Computed values

We ran r2SCAN+rVV10 on a shorted capacitor of wurtzite Al0.67Sc0.33N (0001) between Mo(110) electrodes (8 cation planes thick, ordered alloy with zigzag chains of the rarer cation, bcc Mo strained to fit the film, abrupt single-domain model, with Sc in place of all the outermost cations at its top interface, polarized away from the top interface, at the interface that the polarization points away from) (remark: not checked against measurements; the film reconstructed here) and found that its areal density of contacts between nitrogen in the film and molybdenum in the electrode is 22.9 per nm², its d_min(N_film–Mo_electrode) is 2.05 angstrom, its average length of interfacial contacts between N atoms of the film and Mo atoms of the electrode is 2.20 angstrom, its areal density of contacts between scandium in the film and molybdenum in the electrode is 38.6 per nm², its d_min(Sc_film–Mo_electrode) is 2.75 angstrom and its average length of interfacial contacts between Sc atoms of the film and Mo atoms of the electrode is 3.24 angstrom.